According to HSE06+SOC, electrons in MgHg4Se5 [I-4m2] has a peak thermoelectric power factor per relaxation time at 300 K of 0.77 ×10¹⁰ W/(m K² s), a peak thermoelectric power factor per relaxation time at 600 K of 2.2 ×10¹⁰ W/(m K² s) and a peak thermoelectric power factor per relaxation time at 900 K of 4.2 ×10¹⁰ W/(m K² s).
According to r2SCAN meta-GGA, La2OSe2 [P21/c] (at 600 K) has a median mean free path of heat carriers of 15 nm, a median heat-carrier speed of 2.1 km/s and a median heat-carrier lifetime of 6.4 ps.
According to r2SCAN+SOC, valence-band holes in CuK<sub>2</sub>As [Cmcm] (remark: The undoped crystal's own electrons and holes change the coefficient by 10 μV/K or more up to 10¹⁸ per cm³ at 900 K, and the second set's often at heavier doping and lower temperature too. Those values hang on the gap, and on giving electrons and holes the same relaxation time. r2SCAN usually makes a gap too narrow. HSE06 gives these bands a gap of 1.87 eV) has a peak thermoelectric power factor per relaxation time at 300 K of 10 ×10¹⁰ W/(m K² s), a peak thermoelectric power factor per relaxation time at 600 K of 19 ×10¹⁰ W/(m K² s) and a peak thermoelectric power factor per relaxation time at 900 K of 24 ×10¹⁰ W/(m K² s).
According to r2SCAN meta-GGA, Ca<sub>2</sub>PN<sub>3</sub> [Cmce] has an rms vibrational amplitude of calcium along a single axis at T = 298 K of 0.076 Å, an rms vibrational amplitude of phosphorus along a single axis at T = 298 K of 0.055 Å and an rms vibrational amplitude of nitrogen along a single axis at T = 298 K of 0.075 Å.
At the r2SCAN meta-GGA level, Ag<sub>2</sub>BaSiS<sub>4</sub> [I222] shows an E<sub>hull</sub> of 0.0 meV per atom, a cohesive energy of 4.10 eV/atom and a theoretical density of 4.56 g/cm3.
According to r2SCAN+U, ZrMn<sub>2</sub>Ba<sub>3</sub>O<sub>9</sub> [P6<sub>3</sub>/mmc] has an rms vibrational amplitude of barium along a single axis at T = 0 K of 0.035 Å, an rms vibrational amplitude of manganese along a single axis at T = 0 K of 0.034 Å, an rms vibrational amplitude of zirconium along a single axis at T = 0 K of 0.031 Å and an rms vibrational amplitude of oxygen along a single axis at T = 0 K of 0.056 Å.
According to r2SCAN+SOC, GaAuHf [P-6m2] (remark: The undoped crystal's own electrons and holes change the coefficient by 10 μV/K or more up to 10²¹ per cm³ at 300 K, up to 10²¹ at 600 K and up to 10²¹ at 900 K, and the second set's often at heavier doping and lower temperature too. Those values, of which some even have their sign reversed, hang on the overlap, and on giving electrons and holes the same relaxation time. HSE06 gives these bands no gap) has an undoped thermopower S at 300 K with relaxation time inversely proportional to the DOS of 70 uV/K, an undoped thermopower S at 600 K with relaxation time inversely proportional to the DOS of 98 uV/K and an undoped thermopower S at 900 K with relaxation time inversely proportional to the DOS of 86 uV/K.
According to r2SCAN meta-GGA, NbSiO<sub>4</sub> [I4<sub>1</sub>/amd] (remark: without LO-TO splitting) has a highest optical phonon frequency at Γ of 1064 cm⁻¹.
At the r2SCAN meta-GGA level, Na<sub>3</sub>BN<sub>2</sub> [P2<sub>1</sub>/c] shows an electronic part of the relative permittivity (ε<sub>el</sub>) of 3.06, an ionic contribution to the dielectric constant of 4.18, a refractive index of 1.75, a double refraction of 0.118, a normal-incidence reflectivity from ε<sub>∞</sub> of 0.074 and an electronic part of the polarisability (α<sub>el</sub>) of 7.94 Å³ per formula unit.
According to r2SCAN+SOC, holes in brownmillerite Sr2In2O5 [Ima2] has a S at carrier concentration 1e+18 cm⁻³ and T = 600 K of 597 uV/K, a S at carrier concentration 1e+19 cm⁻³ and T = 600 K of 398 uV/K, a S at carrier concentration 1e+20 cm⁻³ and T = 600 K of 201 uV/K and a S at carrier concentration 1e+21 cm⁻³ and T = 600 K of 38 uV/K.
At the r2SCAN and r2SCAN+rVV10 level, GaAlSb2 [R3m] shows a static dielectric constant of 13.7.
According to r2SCAN+U, PbCrO(BO3) [Pnma] has an rms vibrational amplitude of lead along a single axis at T = 0 K of 0.033 Å, an rms vibrational amplitude of chromium along a single axis at T = 0 K of 0.036 Å, an rms vibrational amplitude of boron along a single axis at T = 0 K of 0.051 Å and an rms vibrational amplitude of oxygen along a single axis at T = 0 K of 0.055 Å.
At the r2SCAN+rVV10 level, K3SbSe4 [R3c] (at 300 K) shows a lattice thermal conductivity κ<sub>L</sub> of 0.34 W/(m·K), an isotopically pure lattice thermal conductivity of 0.34 W/(m·K), a lattice thermal conductivity κ<sub>L</sub> for 100 nm grains of 0.33 W/(m·K), a phononic thermal diffusivity of 0.27 mm²/s, an isochoric volumetric heat capacity of 1.27 MJ/(m³ K) and an anharmonic phonon line width in % of frequency (heat-capacity-weighted average) of 6.6.
According to r2SCAN meta-GGA, ZnSe [R3m] has a maximum thickness-shear-mode (TSM) coupling coefficient k² of 0.1 %, a maximum effective transverse piezoelectric coefficient e<sub>31</sub>,f of 0.06 C/m2 and a maximum energy harvesting figure of merit of 0.04 GPa.
At the r2SCAN meta-GGA level, Rh2MoO6 [P42/mnm] shows a heat of formation of -1.43 eV/atom.
According to r2SCAN meta-GGA, InGaN2 [I-42d] has a Δa/a (%) per 1% ΔV/V of 0.32 and a percent expansion of the c axis for 1% volume expansion of 0.36.